DFT results

Crystal	Symmetry	Case	Theory	Remark	Minimum bond angle at the As core [deg]	θ<sub>max</sub> at the As core [deg]	(ΔV/V<sub>bulk</sub>)_min of the atomic Voronoi cells at the As core [%]	Maximum Voronoi volumetric strain of an atom at the As core, relative to bulk [%]
GaAs	F-43m, no. 216	Shockley partial of 30° character, Burgers vector 1/6⟨112⟩, line along ⟨110⟩, glide plane (111), core structure: glide set, with its core atoms paired along the line, dipole array with cores 19 Å apart	DFT-r2SCAN	not checked against measurements	91	124	-4.9	8.4